Calculated properties

| Formula | Space group | Case | Functional | Remark | Result |
|---|---|---|---|---|---|
| bixbyite In2O3 | No. 206 | Rh_In defect, indium site having 6 oxygen neighbours, mean distance 2.18 Å, excess of spin-up over spin-down worth 2 μB at charge +2 and 1 μB at charge +1 | HSE06 | the host also self-traps holes; such energies were too low in their lab check | vertical photoionization energy (hole release from charge +2) 1.30 eV |
| Si-H bond of Si(OSiH3)2(SiH3)-H, a model cluster for native silicon oxide, oxidized by aqueous H2SO5 | - | extra explicit H2O: 3, etchant: 1 M and preassociated, oxidation: multistep | LC-ωPBE-D3(BJ)/SMD//B3LYP-D4 | this method missed its lab check | Gibbs energy barrier at 25 °C (largest rise from the reactants or any minimum reached first) 129.1 kJ/mol; log10 of the Eyring rate per bond in s⁻¹ (25 °C, 1 mol/L of preassociated etchant) -9.8 |
| bare Ru(0001) | - | band of the wag of CH2 bonded to N and Ru (mixed with the rock of CH3 bonded to N; one mode per cell) at the reacting site after the step NMe2* → MeN=CH2* + H* (earlier: NMe2 is adsorbed alone), 1.0 nm² cell | r2SCAN+rVV10 | such values missed their lab check in r2SCAN+rVV10; the product may have lower forms | harmonic wavenumber 1063 cm-1 |
| Lu/F co-substituted rutile TiO2 (1 Ti-site Lu and 1 O-site F per 16 f.u.) | - | most stable of the configurations tested, unstressed, monoclinic Cm, axes as in ideal rutile with a ≤ b | LDA | not checked against measurements; the rutile cell can't hold a distortion that may lower it | lattice constant a 4.576 Å; lattice constant b 4.576 Å; lattice constant c 2.946 Å; volume per formula unit 30.85 Å³; largest deviation of a cell angle from 90° 0.2 degrees |
| NbP | No. 109 | NbAs-type phase, stretched in the [001] direction under uniaxial stress conditions | RPBE | not checked against measurements | engineering tensile strain at the peak stress 32.5 % |
| Al_Hf point defect close to the interface of amorphous HfO2 on amorphous Al2O3 | - | 2.2 Å into the amorphous HfO2 from interface 2, at a site bonded to 6 O, Fermi level at the VBM of amorphous HfO2, against fcc Al and hcp Hf | HISS | one site in one model; not converged with the cell's size; a hybrid's energy for a metal is a doubtful reference; not checked against measurements | formation energy (charge +1) 2.01 eV; formation energy (charge 0) 4.20 eV; formation energy (charge -1) 6.08 eV |
| BAs | No. 216 | shear plane (111), shear direction [11-2], constant isotropic confining pressure 8 GPa, all other stresses relaxed, stress and strain zeroed after pressurization | r2SCAN | - | true shear stress (at 1.4% shear strain) 1.80 GPa; true shear stress (at 3.5% shear strain) 4.37 GPa; true shear stress (at 7% shear strain) 8.30 GPa; true shear stress (at 10.5% shear strain) 11.7 GPa; true shear stress (at 14% shear strain) 14.3 GPa; true shear stress (at 17.5% shear strain) 16.2 GPa |
| amorphous InGaZnO4 surface with 6.9 OH groups per nm² | - | band of the bend of OH bonded to two Zn (mixed with the bend of OH bonded to Al and In; bend of OH bonded to Ga; the higher in wavenumber of 2 such; one mode per cell) at the reacting site before the step O-AlCl2* + H2O → O-AlCl(OH)* + HCl (earlier: AlCl3 monomer binds at O-H and loses Cl as HCl), cell covering 1.2 square nanometres | PBEsol | not checked against measurements; one small patch, and a learned potential made the glass; rough, from few k-points | infrared intensity (per cell, summed over both in-plane directions) 360 km/mol |
| pristine (100) facet of MgO | - | one impact of a neutral 15 eV Ar atom, incident along the normal, on a line that passes 1.09 Å from O at the top and 1.11 Å from Mg at the top, slab at 0 K, at the moment of the greatest force on the projectile | r2SCAN molecular dynamics | one trajectory, not a mean | force on the projectile 19.0 eV/Å; distance from the projectile to the nearest Mg atom 1.78 Å; depth of the projectile (below the host's highest atom, negative above it) -1.19 Å |
| 4H-SiC | - | pair made of a vanadium atom occupying a Si lattice site and a Mg atom occupying a Si lattice site, 4H polytype, charge -2, spin 1/2, on the quasi-cubic site of Si and the quasi-cubic site of Si, about C1 symmetry, nucleus: Si with 4 C at 1.86 to 1.89 Å, 3.07 Å from the atom with the most spin, mean of 2 alike | DD-PBE0 on HSE06 geometries | the isotropic part lacks core polarization | isotropic ²⁹Si hyperfine coupling a -35.3 MHz; axial ²⁹Si hyperfine coupling b (A∥ = a + 2b) -1.64 MHz |
| β-Si3N4(0001) with 6.0 NH2 and 6.0 NH per nm² | - | band of the antisymmetric N-H stretch of weakly hydrogen-bonded NH2 bonded to Si (one mode per cell) at the reacting site after the step Ru(chd)(CO)3 → Ru(chd)(CO)2* + CO (chd = 1,3-cyclohexadiene), 1.5 nm² cell | rev-vdW-DF2 | the product may have lower forms | mean length of the stretching bonds 1.019 Å |
| Cu_Ga point defect close to the interface of amorphous Al2O3 on amorphous InGa3Zn2O8 | - | at a depth of 0.4 Å in amorphous InGa3Zn2O8 from interface 1, 4-fold coordinated by O | HSE06 | one site in one model | net spin moment (charge state -2) 0.00 μB; length of the Cu atom's shortest bond, to O (charge state -2) 1.852 Å; intrinsic atomic orbital (IAO) charge of the Cu atom (charge state -2) 0.70 e |
| unmodified RuAl (110) surface | - | ordered monolayer of the phosphonic acid C6H2F5O3P (R-PO(OH)2 → RPO3H* + ½ H2, R = pentafluorophenyl), Γ = 3.19 molecules nm⁻², 2/cell | optB88-vdW on rev-vdW-DF2 geometries | not checked against measurements; r2SCAN+rVV10's magnetism here may be an artefact | reaction energy per molecule (from the uncoated surface and the gas, negative if favourable) -2.59 eV |
| amorphous In-Ga mixed oxide with a molar In-to-Ga ratio of 1:2 | - | O atom (bonded to 1 In and 2 Ga; 3.34 Å from the defect) at an O vacancy (charge 0; the missing O was bonded to 3 Ga; nearest metals Ga at 1.5 Å, Ga at 1.6 Å, Ga at 2.6 Å, In at 3.1 Å and Ga at 3.4 Å) | r2SCAN | such values missed their lab check; a learned potential made the glass | quadrupole coupling C_Q of ¹⁷O 5.41 MHz; field-gradient asymmetry η 0.40 |
| α-Al2O3 | R-3c | F on O's site next to interstitial H, net spin 0 μB at charge +2 and 1 μB at charge +1, in a metastable form at charge +2 | HISS | one charge is never the lowest (negative U); the pair isn't bound at some charges; such values missed their lab check | relaxation energy (charge +2, from the geometry of charge +1) 4.97 eV |
| cadmium-doped zinc blende ZnS, 50 at.% on the cation sublattice | - | relaxed lattice parameters and positions (zero stress), one Zn24Cd24S48 SQS, no configurational averaging | r2SCAN | not checked against measurements | energy relative to the wurtzite phase -2.6 meV per formula unit |
| amorphous SiO2 with 1.4 free OH per nm² | - | one impact of a neutral 50 eV Ar atom, incident at 55° from the normal, on a line that passes 1.36 Å from O 3.6 Å below the top and 1.60 Å from O 4.2 Å below the top, slab at 0 K | r2SCAN | not checked against measurements; a longer run might end differently; one trajectory, not a mean; a learned potential made the glass | lasting energy change (of the relaxed slab holding the Ar and whatever left it, at rest, over the untouched slab and the free projectile) 5.15 eV |
| bare Si0.5Ge0.5(100) in the p(2×2) buckled-dimer reconstruction | - | surface Si atom (bonded to 3 Ge, and to Cl of the adsorbate; 0.5 Å below the adsorbate-free surface's top heavy atom) beside reacted SiH2Cl2 (split into ClH2Si (on Ge) and Cl (on Si)), adsorbate coverage of 0.82 per nm² | PBEsol ΔSCF on r2SCAN+rVV10 geometries | its lab check passed, but had no case like this; one random arrangement of the alloy; other products may be lower | core-level Si 2p3/2 binding energy (from the vacuum level of the adsorbate-free surface, calibrated to one measured line) 105.04 eV; core-level Si 2p3/2 binding-energy shift (relative to the substrate's own line) 0.75 eV |
| breaking of the Si-N bond by F⁻(aq) in silicon nitride modeled as the cluster SiF3-N(SiH3)2 | - | 1 additional explicit water molecule(s), etchant 1 mol/L, associative pathway | r2SCAN-D4/SMD//B3LYP-D4 | this method missed its lab check; with so few waters the separated reactants lie too high, so the etchant seems too reactive | Gibbs energy of the reactant complex relative to the separated reactants (25 °C) 28.5 kJ/mol; Gibbs energy of the first intermediate relative to the separated reactants (adduct, 25 °C) -78.8 kJ/mol; Gibbs energy of the second transition state relative to the separated reactants (Si-O forms, 25 °C) -49.9 kJ/mol; Gibbs energy of the second intermediate relative to the separated reactants (adduct, 25 °C) -51.1 kJ/mol; Gibbs energy of the third transition state relative to the separated reactants (H transfer, 25 °C) -17.1 kJ/mol; Gibbs energy of the third intermediate relative to the separated reactants (adduct, 25 °C) -68.9 kJ/mol |
| amorphous mixed oxide of indium, gallium and zinc in the atomic proportions 2:1:2 | - | O atom (bonded to 1 Ga and 2 Zn; to 1 In, 1 Ga and 2 Zn without the defect; 1.64 Å from the defect) at interstitial H (charge +1; as a hydroxyl; nearest metals Ga at 2.5 Å, Ga at 2.5 Å, Zn at 2.6 Å, In at 2.7 Å and In at 2.7 Å) | HSE06 on r2SCAN geometries | such values missed their lab check; a learned potential made the glass; includes a lasting rearrangement of the glass | quadrupole coupling C_Q of ¹⁷O -4.42 MHz |
| decomposition of SiHCl3* to SiHCl2* + Cl* over silicon-terminated TaSi2(10-12) with preadsorbed tantalum (17.7 atoms/nm²) | - | 1.53 nm² of surface per periodic cell | harmonic transition-state theory on rev-vdW-DF2 | this method missed its lab check on clean surfaces' barriers; the layer has a lower arrangement that the search missed; the saddle is mainly another motion than the bond's breaking; further bonds break past the saddle | log10 of the reaction probability per collision from the gas (300 °C) 0.0 |
| Sb_4 on ML 1T-HfS2 | - | unreacted with the surface | rev-vdW-DF2 | the same calculation in r2SCAN+rVV10 missed its lab check; the flat form isn't level | energy of the heaped or upright form less the flat-lying form -1.54 eV |
| clean GaAs(110) slab | - | N atom (bonded to H and 2 Si, and to Ga of the surface) of intact adsorbed SiMe3(NHSiMe3), adsorbate coverage of 0.74 per nm² | PBEsol ΔSCF on r2SCAN+rVV10 geometries | not checked against measurements | core-level N 1s binding-energy shift (relative to N bonded to H and 2 Si in gaseous SiMe3(NHSiMe3)) 0.48 eV |
| regular Si-Si bond with an added F atom near the Si4O5N2/Si(001) interface | - | at a depth of 0.1 Å in amorphous Si4O5N2 from interface 2 | HSE06 | one site in one model; the defect moves or rebonds away from this site; its depth differs with its charge | net spin moment (charge state -1) 0.00 μB; length of the F atom's shortest bond, to Si (charge state -1) 1.649 Å; intrinsic atomic orbital (IAO) charge of the F atom (charge state -1) -0.59 e |
| CH2CCH(CH2)O* → CH2CH(O)CCH* + H* on Ir(100) | - | - | RPBE//rev-vdW-DF2 | not checked against measurements | reaction energy (each species adsorbed separately) -0.18 eV |
| adsorbed Si3H8 on Si-terminated NbSi2(10-12) carrying 16.3 pre-adsorbed F per nm² | - | 1.53 nm² of surface per periodic cell | optB88-vdW//rev-vdW-DF2 | the same calculation in rev-vdW-DF2 missed its lab check on clean surfaces; the surface itself rearranges; the layer rearranges into a lower form than its reference; it may split as it lands; the layer has a lower arrangement that the search missed; may include a further rebuilding of the surface | adsorption energy (negative if bound) -0.69 eV |
| V_O with NH added, near the amorphous SiO2/amorphous InGaZnO4 interface | - | at a depth of 2.2 Å in amorphous InGaZnO4 from interface 1 | HSE06 | one site in one model; this method missed its lab check | isotropic N-14 hyperfine coupling of the atom with the most spin (charge state +1) 31.2 MHz |
| bare Co(0001) | - | N atom (bonded to 2 C) of intact adsorbed 1,2,4-triazole, coverage 1.19 per nm² | RPBE ΔSCF on r2SCAN+rVV10 geometries | not checked against measurements; a charge-transfer final state, so the main line may lie higher | core-level N 1s binding-energy shift (relative to N bonded to 2 C in gaseous triazole, after adding the adsorbate-free surface's work function) -1.07 eV |
| c-BN | - | V_B defect, total magnetic moment 2 μB for q = +1 and 3 μB for q = 0, metastable configuration at q = +1 | DD-r2SCAN | may be a broken-symmetry spin state | mass-weighted displacement ΔQ between the charge states (+1/0) 0.49 amu^½ Å; largest displacement of an atom between the charge states (+1/0) 0.06 Å |
| hydroxylated rutile SnO2(110) (OH_t 4.7 nm⁻², OH_br 4.7 nm⁻²) | - | surface O atom (bonded to H and Sn, and to Zn of the adsorbate; 0.1 Å above the adsorbate-free surface's top heavy atom; one of 2 alike) beside the adsorbed product of the step O-H* + O-ZnEt* → (O)2Zn* + C2H6 (earlier: ZnEt2 binds at O-H and loses Et as C2H6), adsorbate coverage of 0.78 per nm² | r2SCAN+rVV10 | the product may have lower forms | bond length O-H 0.97 Å; bond length O-Sn 2.08 Å; bond length O-Zn (to the adsorbate) 2.02 Å |
| hydroxylated (001) face of anatase-phase TiO2 bearing 4.7 terminal OH groups per square nanometer | - | surface Ti atom (bonded to 5 O, and to Br of the adsorbate; 1.6 Å below the adsorbate-free surface's top heavy atom; one of 4 alike) beside intact adsorbed HfBr4, adsorbate coverage of 0.78 per nm² | r2SCAN on r2SCAN+rVV10 geometries | the real surface's full reconstruction is left out | Bader charge of Ti (ground state) 2.26 e; range of the initial-state Ti 2p3/2 shifts over the like atoms (highest less lowest) 0.24 eV |
| fluorinated ZnO(10-10) (wurtzite) with F at 11.9 per nm² | - | O atom (bonded to C, and to Zn of the surface; accepting an H bond from O) of intact adsorbed hexafluoroacetylacetone (enol), adsorbate coverage of 0.75 per nm² | r2SCAN ΔSCF on r2SCAN+rVV10 geometries | not checked against measurements; the surface is metastable, as it has a lower form; at best metastable, as a reacted form is lower; a bond of the surface opens | initial-state part of the O 1s shift (relative to O bonded to C in gaseous Hhfac) 1.58 eV |